At the r2SCAN-L level, Ge₈Se₅S₃ (space group Cm) (remark: doubtful: it includes the strain energy of another functional's geometry) shows an energy of mixing from GeS and GeSe in the P3m1 structure of 4.673 meV/atom.